Simulation summary

crystal; space group; case; method; remark; highest optical phonon frequency at Γ [cm-1]; experiment
zinc-blende aluminum monophosphide; -; keeping the GaP lattice; GGA-PBEsol; without LO-TO splitting; 444; unstrained AlP (zincblende, F-43m): zone-centre TO phonon 54.5 meV
RhIrO4; Cmmm; at 8 GPa; PET-OMAD-S (machine-learned potential); without LO-TO splitting; 783; -
BiSbSe3; R3m; biaxially strained by +1% in the (0001) plane; PBE+D3(BJ); without LO-TO splitting; 189; -
Al4SSeTe2; Cm; -; PBE+D3(BJ); without LO-TO splitting; 454; -